Computed values

We ran optB88-vdW//r²SCAN+rVV10 on the reaction Si-H* + Hf(MeCp)2Me(OMe) → Si-OMe* + HfH(MeCp)2Me (Hf(MeCp)2Me(OMe) = methoxo(methyl)bis(methylcyclopentadienyl)hafnium) on α-cristobalite SiO2(101) with 4.9 Si-H per nm² (1.63 nm² cell) (remark: r2SCAN+rVV10 missed its lab check on barriers; a lower path may exist) and found that its activation energy Ea referenced to the adsorbed state is 1.20 eV and its ΔETS (vs. separated reactants) is 0.35 eV.
When the reaction C2H5S2* → C2H4S + S* + H* at a full inhibitor layer of 1,2-ethanedithiol (bound by ethanedithiol + OH* → C2H5S2* + H2O; 3.3 per nm²) on amorphous HfO2 with 6.7 OH per 100 Å² of surface (1.19 nm² of surface per supercell) is calculated with r²SCAN+rVV10 (remark: one patch of a glass that a learned potential made), the length of the new H-O bond in the product is 1.02 Å.
We ran transition-state theory on r²SCAN+rVV10 on the reaction [C8H18O3P]* + Mo(CO)6 → [C8H18O3P]Mo(CO)5* + CO at a full inhibitor layer of octylphosphonic acid (bound by OctPO3H2 → PC8H18O3* + ½ H2; 5.0 per nm²), less one molecule per cell, on TiN(100) (clean surface) (A = 1.78 nm², P = 10 Pa) (remark: not checked against measurements; from a constrained structure, not a true saddle; the final products' energy is unknown; with estimated vibrations) and found that its log10 of the net rate per site in s⁻¹ at 150 °C, for this reaction in the absence of competing ones is -38.3, its log10 of the net rate per site in s⁻¹ at 250 °C, for this reaction in the absence of competing ones is -31.4 and its log10 of the net rate per site in s⁻¹ at 350 °C, for this reaction in the absence of competing ones is -26.6.
When the reaction [C4H9S]* + HfCl4 → Cl* + [C4H9S]HfCl3 at a full inhibitor layer of butanethiol (bound by BuSH → C4H9S* + ½ H2; 5.7 per nm²) on Ru(0001) surface covered by a quarter monolayer of oxygen on hcp sites in a (2×2) pattern (A = 1.76 nm², P = 10 Pa) is calculated with transition-state theory on r²SCAN+rVV10 (remark: not checked against measurements; from a constrained structure, not a true saddle; the top may be a constrained point on the way into the layer; with estimated vibrations), the kB T² d ln k/dT for the reaction from the adsorbed state at 250 °C is 2.22 eV, the log10 of the prefactor of the reaction from the adsorbed state in s⁻¹ at 250 °C is 12.1, the decadic logarithm of the rate coefficient in s⁻¹ for reaction out of the adsorbed state at 250 °C is -9.4 and the log10 of the fraction of impinging molecules that react at 250 °C is -23.5.
When the reaction Hf(NMe2)4 → C8H23HfN4* + H* (by C-H scission; Hf(NMe2)4 = tetrakis(dimethylamido)hafnium) at a full inhibitor layer of 1-octanethiol (bound by OctSH → C8H17S* + ½ H2; 6.1 per nm²), less one molecule per cell, on clean W(110) (1.48 nm² of surface per supercell) is calculated with optB88-vdW//r²SCAN+rVV10 (remark: not checked against measurements; from a constrained structure, not a true saddle; the inhibitors move aside, over an unknown barrier), the ΔETS (vs. separated reactants) is 4.61 eV, the activation energy Ea referenced to the adsorbed state is 5.41 eV and the shift of the transition-state energy by the inhibitor, inhibited less uninhibited surface, each at its best site is 7.54 eV.
When the reaction MoO2(acac)2 → MoO(acac)2* + O* (MoO2(acac)2 = bis(acetylacetonato)dioxomolybdenum) on clean Cu(111) (1.48 nm² of surface per supercell) is calculated with optB88-vdW//r²SCAN+rVV10 (remark: r2SCAN+rVV10 missed its lab check on barriers; the path was followed in a higher electronic state), the activation energy Ea referenced to the adsorbed state is 1.58 eV and the ΔETS (vs. separated reactants) is -0.03 eV.